DFT results

Formula & Symmetry & Theory & Formation energy from the elements [eV/atom] \\
\hline
Ga4Te3Se & P3m1 & PET-OMat-S+D3(BJ) (machine-learned potential) & -0.35 \\
HfNbN2 & P-6m2 & PBE & -1.36 \\
LiBiTe2 & R-3m & PBE & -0.52 \\
Ta3W3N4 & P4mm & PBE & -0.64 \\